Calculated properties

Nb3Pt/a-ZrO2 interface
functional: r2SCAN with HSE06 band edges
remark: a learned potential made the glass; doubtful
hole Schottky barrier: 3.87 eV

Sb3Sc/a-HfO2 interface
functional: r2SCAN with HSE06 band edges
remark: a learned potential made the glass; doubtful
hole Schottky barrier: 4.14 eV

La3Ti/a-ZrO2 interface
functional: r2SCAN with HSE06 band edges
remark: a learned potential made the glass; doubtful
hole Schottky barrier: 4.33 eV

P63/mmc Ti2InN(0001) on R-3m Bi2Se3(0001)
functional: r2SCAN+rVV10 with HSE06 band edges
remark: this method failed a lab check: a barrier's change between two metals on one substrate
hole Schottky barrier: -0.146 eV

BaTa/a-ZrO2 interface
functional: r2SCAN with HSE06 band edges
remark: a learned potential made the glass; doubtful
hole Schottky barrier: 4.41 eV

hexagonal Nd(0001)/rhombohedral Bi2GeTe4(0001) contact
functional: r2SCAN+rVV10 with HSE06 band edges
remark: this method failed a lab check: a barrier's change between two metals on one substrate; 4f levels left out
hole Schottky barrier: 0.518 eV

Bi3Ni/a-ZrO2 interface
functional: r2SCAN with HSE06 band edges
remark: a learned potential made the glass; doubtful
hole Schottky barrier: 3.59 eV

Sr3Hf on amorphous Al2O3
functional: r2SCAN with HSE06 band edges
remark: a learned potential made the glass; doubtful
hole Schottky barrier: 4.97 eV

hexagonal Re(0001)/tetragonal Bi2OS2(001) contact
functional: r2SCAN+rVV10 with HSE06 band edges
remark: this method failed a lab check: a barrier's change between two metals on one substrate
hole Schottky barrier: 1.78 eV

Ba3Pt/a-SiO2 interface
functional: r2SCAN with HSE06 band edges
remark: a learned potential made the glass; doubtful
hole Schottky barrier: 6.54 eV

Ti3W on amorphous ZrO2
functional: r2SCAN with HSE06 band edges
remark: a learned potential made the glass; doubtful
hole Schottky barrier: 4.13 eV

a-Ba2Y2O5–GaN interface
functional: r2SCAN with hybrid band edges
remark: a learned potential made the glass
ΔEv (hole barrier): 0.261 eV

HfTl/a-ZrO2 interface
functional: r2SCAN with HSE06 band edges
remark: a learned potential made the glass; doubtful
hole Schottky barrier: 4.23 eV

Cu/a-Al2O3 interface
functional: r2SCAN with HSE06 band edges
remark: a learned potential made the glass; doubtful
hole Schottky barrier: 4.25 eV

Ti3Mo on amorphous Al2O3
functional: r2SCAN with HSE06 band edges
remark: a learned potential made the glass; doubtful
hole Schottky barrier: 4.52 eV

La3Hf on amorphous HfSiO4
functional: r2SCAN with HSE06 band edges
remark: a learned potential made the glass; doubtful
hole Schottky barrier: 5.12 eV